DFT results

With transition-state theory on r2SCAN+rVV10, we obtain for the reaction Si-O + H2 → Si-H + H-O of one molecule with one Si-O bond in ZrSiO<sub>4</sub> in the amorphous state (one reaction site chosen for a low transition state: 1.59 Å bond, attacked Si 4-fold coordinated by O, leaving O linked to 1 Si and 1 Zr at 126° from the bond) (remark: not checked against measurements; a learned potential made the glass; other bonds change too; the highest of 2 saddles; the attacked bond doesn't fully break; no tunnelling or back reaction) a log10 of the frequency factor in s⁻¹ at 25 °C, zero-point term included of 11.1, a log10 of the frequency factor in s⁻¹ at 400 °C, zero-point term included of 11.6 and a log10 of the frequency factor in s⁻¹ at 900 °C, zero-point term included of 11.6.